Computed values

* CH₃CC adsorbed on the Ni (111) facet: rev-vdW-DF2 shortest bond from adsorbate C to surface Ni 1.81 Å, longest C-C bond length within the adsorbate 1.50 Å, C-H bond length within the adsorbate 1.10 Å